With r2SCAN+rVV10, we obtain for Ca5SbP2 (I4/mcm) an electrons per atom (filled shells, Sb 5s) of 1.8, a band centre from the valence band top (filled shells, Sb 5s) of -8.97 eV, an electrons per atom (filled shells, Sb 5p) of 4.9, a band centre from the valence band top (filled shells, Sb 5p) of -2.10 eV, an electrons per atom (filled shells, P 3p) of 5.0 and a band centre from the valence band top (filled shells, P 3p) of -2.18 eV.

With r2SCAN+rVV10, we obtain for Hg3Bi4Sb2 (No. 2) an electrons per atom (filled shells, Hg 5d) of 9.9, a band centre from the Fermi level (filled shells, Hg 5d) of -7.15 eV, an electrons per atom (filled shells, Bi 6s) of 1.9, a band centre from the Fermi level (filled shells, Bi 6s) of -11.03 eV, an electrons per atom (filled shells, Bi 6p) of 3.3 and a band centre from the Fermi level (filled shells, Bi 6p) of -2.89 eV.

With DFT-r2SCAN, we obtain for CaYNiS3 (Cmcm) an electrons per atom (filled shells, Y 4d) of 2.0, an electrons per atom (filled shells, Ni 3d) of 8.8, a band centre from the Fermi level (filled shells, Ni 3d) of -1.98 eV, an electrons per atom (filled shells, S 3p) of 5.0 and a band centre from the Fermi level (filled shells, S 3p) of -3.84 eV.

Calculations on RbEuCl3 (No. 62) with r2SCAN+rVV10 yield an electrons per atom (filled shells, Rb 4p) of 6.0, a band centre from the valence band top (filled shells, Rb 4p) of -12.74 eV, an electrons per atom (filled shells, Eu 5d) of 0.9, a band centre from the valence band top (filled shells, Eu 5d) of -5.67 eV, an electrons per atom (filled shells, Eu 4f) of 7.0 and a band centre from the valence band top (filled shells, Eu 4f) of -0.11 eV.

Calculations on La2Rh2Au (No. 127) with DFT-r2SCAN yield an electrons per atom (filled shells, Au 5d) of 9.6 and a band centre from the Fermi level (filled shells, Au 5d) of -4.66 eV.

Calculations on NaSrHoBr6 (No. 163) with r2SCAN+rVV10 yield an electrons per atom (filled shells, Ho 5d) of 1.7, an electrons per atom (filled shells, Br 4p) of 5.6 and a band centre from the valence band top (filled shells, Br 4p) of -1.29 eV.

Calculations on Sc2Pd2Ga (No. 71) with DFT-r2SCAN yield an electrons per atom (filled shells, Sc 3d) of 1.7, a band centre from the Fermi level (filled shells, Sc 3d) of -2.22 eV, an electrons per atom (filled shells, Pd 4d) of 9.2, a band centre from the Fermi level (filled shells, Pd 4d) of -3.88 eV, an electrons per atom (filled shells, Ga 4s) of 1.3 and a band centre from the Fermi level (filled shells, Ga 4s) of -6.82 eV.

With DFT-r2SCAN, we obtain for NdCoSi (No. 129) an electrons per atom (filled shells, Nd 5d) of 2.4, a band centre from the Fermi level (filled shells, Nd 5d) of -2.07 eV, an electrons per atom (filled shells, Co 3d) of 7.9, a band centre from the Fermi level (filled shells, Co 3d) of -2.09 eV, an electrons per atom (filled shells, Si 3p) of 3.0 and a band centre from the Fermi level (filled shells, Si 3p) of -3.05 eV.

Calculations on LaNi2Al10 (No. 63) with DFT-r2SCAN yield an electrons per atom (filled shells, Al 3p) of 2.1 and a band centre from the Fermi level (filled shells, Al 3p) of -4.37 eV.

Calculations on monoclinic GeAs with r2SCAN+rVV10 yield an electrons per atom (filled shells, Ge 4s) of 1.3, a band centre from the valence band top (filled shells, Ge 4s) of -9.36 eV, an electrons per atom (filled shells, Ge 4p) of 2.5, an electrons per atom (filled shells, As 4s) of 1.7, a band centre from the valence band top (filled shells, As 4s) of -10.75 eV and an electrons per atom (filled shells, As 4p) of 3.4.

Calculations on NbGeSb (No. 129) with DFT-r2SCAN yield an electrons per atom (filled shells, Sb 5s) of 1.5, a band centre from the Fermi level (filled shells, Sb 5s) of -10.01 eV, an electrons per atom (filled shells, Sb 5p) of 3.3 and a band centre from the Fermi level (filled shells, Sb 5p) of -3.70 eV.

With r2SCAN+rVV10, we obtain for Rb3VO2S2 (No. 42) an electrons per atom (filled shells, S 3p) of 5.0 and a band centre from the valence band top (filled shells, S 3p) of -1.10 eV.